Computed values

PBE gives the (100) surface of HfSnO4 (Cmmm) (10.3 Å film) an IP of 7.25 eV.
r2SCAN gives a nanosheet of PtMnSe₃S a magnetic moment per atom of 0.50 μ_B/atom.